First-principles data

## RaCoAm2S5 (I4/mcm, tetragonal)
r2SCAN results
resistivity times mean free path along worst axis: 127 ×10⁻¹⁶ Ω m²
spin polarisation of current: 100 %

## Ni6PdO8 (Fm-3m, cubic)
HSE06 results
computed least direct gap: 3.59 eV